Simulation summary

Task: estimate the r²SCAN on r²SCAN+rVV10 geometries result for an O atom (bonded to H and C; donating an H bond to O) of intact adsorbed acetic acid on hydroxylated monoclinic HfO2(001) surface (7.6 bridging OH/nm²) (adsorbed at a surface density of 0.95 × 10¹⁴ per cm²) (remark: at best metastable, as a reacted form is lower).
Answer: Bader charge of O (ground state) -1.23 e, Bader charge of O (with the core hole, counting its charge) -0.71 e and adsorbate's gain of Bader electrons with the core hole (which overstates the charge transfer) 0.16